First-principles data

At the ωB97M-V//ωB97X-D3(BJ) level, ReO2Br → ReO2 + Br (gas phase) (remark: not checked against measurements) shows an energy required to break the bond at T = 0 K of 4.07 eV.

At the harmonic transition-state theory on rev-vdW-DF2 level, the surface reaction CH3C(CH)OH_ads → CH2C(CH)OH_ads + H_ads on single-crystal Cu(111) (remark: this method missed its lab check on barriers) shows a log₁₀ of the forward rate constant kf (s⁻¹) at 200 °C of -0.3, a log₁₀ of the forward rate constant kf (s⁻¹) at 300 °C of 1.9, a log₁₀ of the forward rate constant kf (s⁻¹) at 400 °C of 3.4 and a log10 of the reverse rate constant in s⁻¹ at 300 °C, per site at unit coverages of 7.3.

At the r2SCAN meta-GGA level, shear displacement of 1/3[1-100] across the (0001) slip plane in AlN (aluminum nitride) [P6_3mc] (glide-set plane, p-type with a carrier density of 10×10²⁰ cm^-3) (remark: not checked against measurements) shows a γus (normal relaxation only) of 2143 mJ/m², a fraction of the full slip at which the generalized stacking fault energy peaks, relaxed only along the normal of 0.5, an ideal shear strength (atoms relaxed only normal to the slip plane) of 37.47 GPa and a GSFE at full slip (normal relaxation only) of 211 mJ/m².

According to DLPNO-CCSD(T)/CBS//B3LYP-D4 plus ωB97M-V/SMD solvation with no outer waters, 1:1 complex formation in water (Sb(OH)3 + HF ⇄ SbF(OH)2(H2O)) (remark: not checked against measurements, and ωB97M-V/SMD's mean absolute error on binding constants is 8.1 log units) has a log10 equilibrium constant (25 °C) of 3.6.

At the r²SCAN on HSE06 geometries level, F on O's site next to a vacancy of O in monoclinic HfO2 [P21/c] (charge -2, spin 1/2, on the O site with 4 Hf at a mean 2.20 Å and the O site with 3 Hf at a mean 2.08 Å, about C1 symmetry, nucleus: O with 3 Hf at 2.02 to 2.11 Å, 3.63 Å from the atom with the most spin) shows a ¹⁷O quadrupole coupling constant of 0.85 MHz and a N↑ − N↓ in the atom's Voronoi cell of 0.040 electrons.

According to transition-state theory on rev-vdW-DF2//r²SCAN+rVV10, the reaction HfCp2Cl2 → Hf(C5H5)2Cl* + Cl* (HfCp2Cl2 = dichlorobis(cyclopentadienyl)hafnium) on clean Pt(111) (in-plane cell area 1.07 nm², pressure of the gas 10 Pa) (remark: this method missed its lab check on sticking probabilities; a lower, reacted state exists; its electronic state is in doubt; the product can fall back, so it assumes a further step that takes 1 s; the saddle covers only part of the step; the saddle may be that of another motion) has a log10 of the site-normalised net rate (s⁻¹) at 150 °C, parallel reactions not considered of -2.5, a log10 of the site-normalised net rate (s⁻¹) at 250 °C, parallel reactions not considered of -4.6, a log10 of the site-normalised net rate (s⁻¹) at 350 °C, parallel reactions not considered of -6.1 and a log10 of the site-normalised net rate (s⁻¹) at 450 °C, parallel reactions not considered of -7.1.

At the r²SCAN-D4//ωB97X-D3(BJ) level, the gas-phase dissociative ionization e⁻ + Ge(SH) → Ge + SH⁺ + 2 e⁻ (remark: not checked against measurements; an atom's spin-orbit lowering may be too small) shows a thermodynamic energy threshold E_thr at 0 K of 13.81 eV.

At the rev-vdW-DF2 level, the reaction of adsorbed cyclo[CCCH2CH2CHCHCH2CH2] with adsorbed O to adsorbed cyclo[CCCH2CH2CHCHCH2CH] and OH on Ru(0001) shows a C-H bond length in the transition state (breaking bond) of 1.41 Å, a r(H···O) of the newly forming bond in the transition structure of 1.36 Å, a magnitude of the imaginary frequency at the transition state in the rigid-slab approximation of 1533 cm⁻¹, a Q_ads^TS (Bader, net) of -1.59 e and a ZPE correction to Ea,fwd of -0.18 eV.

At the GGA-PBEsol level, a single Rh adatom on Ir(100) (remark: the same calculation in r2SCAN+rVV10 missed its lab check on barriers) shows a minimum activation energy for surface diffusion by hopping of 1.091 eV and an energy barrier for the exchange mechanism with a surface atom of 1.186 eV.

At the HSE06//r²SCAN+rVV10 level, hydroxyl-covered β-Ga2O3(010) (5.8 bridging and 5.8 terminal OH/nm²) after OH-to-Cl ligand exchange at 11.6 sites/nm² (surface unit cell of 1.37 nm²) (remark: a rebuilt layer, which a real surface needn't reach) shows an Ev of the slab's upper half relative to E_vac of -8.67 eV and a conduction band minimum of the slab's upper half relative to vacuum of -4.60 eV.

At the r²SCAN ΔSCF level, B on Ga's site in wurtzite GaN [P63mc] (charge 0, atom: N with 1 B at 1.66 Å and 3 Ga at 2.00 Å, 1.7 Å from the defect) (remark: such values missed their lab check) shows a N 1s core-electron binding energy shift (ΔCEBE) relative to the pristine lattice of 0.19 eV, a N 1s initial-state CLS vs. defect-free bulk of 0.22 eV and a final-state contribution to the N 1s core-level shift relative to the perfect crystal of -0.03 eV.

At the PBE0-D3(BJ) on r²SCAN+rVV10 geometries level, the reaction Si-CH3 + HCl → Si-Cl + CH4 of one molecule with one Si-CH3 bond in porous OSG (SiCOH) with CH3/Si = 2/3 (Si27C18O45H54 cell) (at one 1.84 Å bond picked for a low transition state, with the attacked Si bonded to O at 1.61, O at 1.63, O at 1.63 and C at 1.84 Å, and the leaving C to 3 H and 1 Si at angles of 111°, 111° and 112° to the bond) (remark: barely checked against measurements; the glass is a bond-switching model; probably about 0.2 eV too low, to judge by coupled cluster on molecules) shows a transition-state energy relative to the gas-phase molecule and pristine glass of 1.50 eV and an ETS − E(lowest state of the molecule beside the bond) of 1.93 eV.